First-principles data

We ran DFT (r2SCAN) on the orthorhombic antipolar polymorph of ZrO₂ with Pbca symmetry (in-plane lattice fixed to the polar phase's (001) plane at +1% biaxial strain, most stable orientation of this phase) (remark: not checked against measurements) and found that its shortest edge of the pseudocubic cell is 5.006 Å, its middle edge of the pseudocubic cell is 5.123 Å and its longest edge of the pseudocubic cell is 5.339 Å.
When the non-polar Pbcn phase of Hf₀.₅Zr₀.₅O₂ with 3.12% of the cations replaced by La and 3.12% by Ta (stress-free, Hf₁₅Zr₁₅LaTaO₆₄ SQS supercell, one configuration) is calculated with r²SCAN+rVV10 (remark: not checked against measurements), the shortest edge of the pseudocubic cell is 4.979 Å, the middle edge of the pseudocubic cell is 5.205 Å and the longest edge of the pseudocubic cell is 5.673 Å.
We ran DFT (LDA) on ZrO₂:Lu (18.8 cat%) in the monoclinic P21/c phase with compensating V_O on 4.69% of sites (stress-free, Zr₂₆Lu₆O₆₁ SQS supercell, one configuration) (remark: not checked against measurements; the monoclinic phase is strongly distorted) and found that its shortest edge of the pseudocubic cell is 5.141 Å, its middle edge of the pseudocubic cell is 5.143 Å and its longest edge of the pseudocubic cell is 5.269 Å.
When tetragonal (P42/nmc) HfO2 with Y on 12.5% of the cation sites and compensating vacancies on 3.12% of the O sites, with the dopants filling adjacent cation planes in turn, normal to the polar phase's a axis (stress-free, Hf28Y4O62 cell) is calculated with r²SCAN+rVV10 (remark: the tetragonal cell is distorted, and is tetragonal only on average), the shortest edge of the pseudocubic cell is 5.082 Å, the middle edge of the pseudocubic cell is 5.113 Å and the longest edge of the pseudocubic cell is 5.152 Å.
When calcium-doped Hf₀.₅Zr₀.₅O₂ in the polar Pca2_1 phase, Ca on 3.12% of cation sites with compensating V_O on 1.56% of O sites (-1% biaxial strain relative to the polar phase's (001) plane, lowest-energy orientation for this phase, one Zr₁₆Hf₁₅CaO₆₃ SQS cell) is calculated with DFT-PBEsol (remark: not checked against measurements), the shortest edge of the pseudocubic cell is 4.988 Å, the middle edge of the pseudocubic cell is 5.111 Å and the longest edge of the pseudocubic cell is 5.192 Å.
We ran r²SCAN+rVV10 on monoclinic (P21/c) Hf0.5Zr0.5O2 with La on 12.5% of the cation sites and compensating vacancies on 3.12% of the O sites (stress-free, one quasi-random Hf14Zr14La4O62 cell) (remark: not checked against measurements) and found that its shortest edge of the pseudocubic cell is 5.193 Å, its middle edge of the pseudocubic cell is 5.253 Å and its longest edge of the pseudocubic cell is 5.338 Å.
We ran DFT (r2SCAN) on the non-polar Pbcn phase of Hf₀.₅Zr₀.₅O₂ with 3.12% of the cations replaced by Ga and 3.12% by Ta (stress-free, Hf₁₅Zr₁₅GaTaO₆₄ SQS supercell, one configuration) (remark: not checked against measurements) and found that its shortest edge of the pseudocubic cell is 4.930 Å, its middle edge of the pseudocubic cell is 5.210 Å and its longest edge of the pseudocubic cell is 5.716 Å.
When tetragonal (P42/nmc) ZrO2 with Y on 3.12% of the cation sites and Nb on 3.12% of the cation sites (stress-free, one quasi-random Zr30YNbO64 cell) is calculated with DFT-PBEsol (remark: not checked against measurements), the shortest edge of the pseudocubic cell is 5.072 Å, the middle edge of the pseudocubic cell is 5.077 Å and the longest edge of the pseudocubic cell is 5.183 Å.